orthorhombic NiRh2Zn8 (Immm, #71)
functional: r²SCAN
mean Bader effective charge Q_B of Ni: -0.34 e
mean Bader effective charge Q_B of Rh: -0.79 e
mean Bader effective charge Q_B of Zn: 0.24 e